[DFT-r2SCAN] LiCu2Al (space group No. 225): solar-weighted absorptance of a planar surface = 20 %, localized surface plasmon resonance quality factor −ε_1/ε_2 at 633 nm = 3.22, reflectance at 633 nm = 85 %, luminous transmittance in daylight (10 nm film) = 56 %, reflectance difference between polarizations at 633 nm = 0 points, intermediate principal plasma energy normalized to the largest = 1
[r2SCAN+rVV10] Li4CuCl5 (space group No. 15): volume = 16.5 Å³/atom
[DFT-r2SCAN] LiLu2Al (space group No. 225): E_form = -0.22 eV atom⁻¹
[DFT-r2SCAN] SrMg2F6 (space group P-31m): density = 3.39 g/cm^3, energy relative to competing phases = 21 meV atom⁻¹, atomization energy per atom = 5.11 eV atom⁻¹
[r2SCAN+rVV10] PtI2 (space group Pnma): density = 7.16 g/cm^3, atomization energy per atom = 3.12 eV atom⁻¹ [lab value: PtI2 (P21/c): density = 7.65 g/cm³; PtI2 (phase not stated): cohesive energy = 2.87 eV per atom (heats of formation)]
[DFT-r2SCAN] KBaTa2O6 (space group No. 225): volume = 13.2 Å³/atom
[r2SCAN, of the electrons alone, at long wavelengths] NaAlSi2O6 jadeite: index of refraction (n) = 1.652, birefringence magnitude = 0.015 [lab value: refractive index = 1.66 (jadeite, polycrystal, at 589 nm), size of the birefringence = 0.013 (jadeite, at 589 nm)]
[r2SCAN, of the electrons alone, at long wavelengths] BeP2O6 (space group C2): birefringence magnitude = 0.025, index of refraction (n) = 1.468
[DFT-HSE06] Rb3AgO (space group Pm-3m): theoretical bandgap = 0.99 eV
[r2SCAN, from the Fermi surface] C15 ThIr2: ⟨ħω_p⟩ = 4.13 eV
[DFT-r2SCAN] SrNdON (space group No. 123) (remark: 4f moments left out): total magnetic moment per atom = 0.00 μB/atom
[r2SCAN, from the optical spectrum] K2MgPd2 (space group No. 129): Drude plasma energy ħω_p = 4.35 eV